A surface Zn atom (bonded to 4 S; 2.0 Å below the surface's top heavy atom; one of 6 alike) of bare zinc-blende ZnS(110) was studied in r2SCAN ΔSCF on r2SCAN+rVV10 geometries (remark: its lab check passed, but had no case like this), where its core-level Zn 2p3/2 binding-energy shift (relative to the substrate's own line) equals -0.04 eV, its initial-state part of the Zn 2p3/2 shift (relative to the substrate's own line) equals -0.11 eV and its final-state (screening) part of the Zn 2p3/2 shift (relative to the substrate's own line) equals 0.07 eV.

Within ωB97X-D3(BJ), gaseous HSO2⁻ (singlet, anion of: hydridodioxosulfur) is found to have a Hirshfeld charge on the S atom of 0.07 e, a Hirshfeld charge on each O atom of -0.51 e and a Hirshfeld charge on the H atom of -0.05 e.

Within DFT (r2SCAN), molecular N₂ at an interstitial site in a-In-Ga-O (In:Ga atomic ratio 3:1) (charge 0, as an N2 molecule, with N bonded to In at 2.60 Å, and N bonded to In at 2.49 Å) (remark: a learned potential made the glass) is found to have a N-N bond length of 1.094 Å, a highest harmonic wavenumber of the defect's atoms, with the host held of 2365 cm-1 and a mean Bader charge of that N of -0.07 e.

Within hybrid DFT (HSE06), Mn on Zn's site in wurtzite ZnO (P63mc) (in its lowest form at each charge) (remark: not checked against measurements) is found to have a lowest principal value of the elastic dipole (positive if it expands the crystal) (charge 0) of 2.4 eV, a middle principal value of the elastic dipole (positive if it expands the crystal) (charge 0) of 2.6 eV and a highest principal value of the elastic dipole (positive if it expands the crystal) (charge 0) of 2.6 eV.

Within LAK on r2SCAN geometries, an O atom (bonded to 1 In, 1 Ga and 2 Zn; 2.92 Å from the defect) at interstitial H (charge -1; as a hydroxyl; nearest metals Ga at 2.4 Å, Ga at 2.4 Å, Zn at 2.5 Å, In at 3.1 Å and In at 3.2 Å) in InGaZnO₄ (amorphous, quench rate = 3 K/ps) (remark: such values missed their lab check; a learned potential made the glass; metals trap two of the electrons, and in HSE06 such forms are almost never as stable as charge +1; includes a lasting rearrangement of the glass) is found to have a quadrupole coupling C_Q of ¹⁷O of -2.53 MHz.

The reaction Ga* + Hacac(g) → Ga(acac)* + H* (on O) at a top Ga atom (originally bonded to 3 O) on unmodified β-Ga₂O₃(010) surface (cell area 1.37 nm²) was studied in r2SCAN+rVV10 (remark: not checked against measurements; the surface is metastable, as it has a lower form), where its reaction energy of the ligand's uptake equals -3.34 eV.

NiSi (Pnma) (structure type MnP, lattice parameters b < a < c, [011] tensile test under uniaxial stress conditions) was studied in RPBE (remark: the same calculation in r2SCAN missed its lab check; the functionals may not fail in the same way; not well converged with the k-mesh, so an early peak may not be real), where its ideal tensile strength (first peak of the true stress) equals 8.55 GPa.

The Ag-H pair (Ag on Cu's site and interstitial H) in Cu (Fm-3m) (supercell, N_sites = 108) was studied in DFT (r2SCAN), where its Ag-H distance (in the most stable configuration found) equals 3.12 Å.

The reaction thiophene → C4H4S* (with its ring open) on clean ruthenium (0001) surface (supercell area of 1.01 nm²) was studied in RPBE//r2SCAN+rVV10 (remark: not checked against measurements), where its reaction energy (from the separated reactants to the adsorbed products) equals -1.96 eV.

Within DFT-PBEsol, cluster of 4 Au atoms on W(110) (best structure from the search, no reaction with the substrate) (remark: the same calculation in r2SCAN+rVV10 missed its lab check; a larger cell may hold a lower, longer shape) is found to have a binding energy per atom against isolated adatoms (positive if bound) of 0.05 eV, an energy to detach one atom as an isolated adatom of 0.05 eV, an energy per atom relative to the bulk metal of -0.44 eV, a binding energy per atom against free atoms (positive if bound) of 4.17 eV and an energy to split into adsorbed clusters of 2 and 2 atoms of 0.06 eV.

wurtzite Al0.67Sc0.33N with Mg on 4.17% of the cation sites and O on 4.17% of the anion sites (stress-free, one quasi-random Al30Sc16Mg2N46O2 cell) was studied in hybrid DFT (HSE06) (remark: the same calculation in r2SCAN+rVV10 missed its lab check), where its optical permittivity perpendicular to c equals 4.67 and its optical permittivity along c equals 4.90.

Within r2SCAN+rVV10, the etch step (*O)3SiF + COF2(g) → (*O)2SiF2 + *OCOF (COF2 breaking the Si-O back bond) on hydroxylated (101) face of α-cristobalite (SiO₂) bearing 4.9 Q³ silanols per nm² (in-plane cell area of 1.63 nm²) (remark: charges from the smooth valence density) is found to have a Bader charge of the reacting Si atom at the transition state of 3.27 e, a Bader charge of the reacting O atom at the transition state of -1.38 e, a Bader charge of the reacting C atom at the transition state of 2.26 e and a Bader charge of the reacting F atom at the transition state of -0.67 e.